Computed values

crystal  symmetry  system  theory  remark  result
B₂BaSe₆  Cmce, orthorhombic  As_Se, 16g (0.21, 0.19, 0.59)  r²SCAN with HSE06 band edges  -  unpaired electrons (charge +1) 0.00; unpaired electrons (charge 0) 1; unpaired electrons (charge -1) 0.00
scheelite-type yttrium orthovanadate  -  Si_V  r²SCAN with HSE06 band edges  further charges may be stable  unpaired electrons (charge +1) 0.00; unpaired electrons (charge 0) 1; unpaired electrons (charge -1) 0.00
Li₂O₄Rb₂Si  P1̄, triclinic  N_O, on the 2i (0.14, 0.36, 0.61) site  r²SCAN with HSE06 band edges  -  unpaired electrons (charge +2) 1; unpaired electrons (charge +1) 0.00; unpaired electrons (charge 0) 1; unpaired electrons (charge -1) 0.00
CuNbS₃  Pnma, orthorhombic  W_Nb  r²SCAN with HSE06 band edges  further charges may be stable  unpaired electrons (charge +1) 0.00; unpaired electrons (charge 0) 1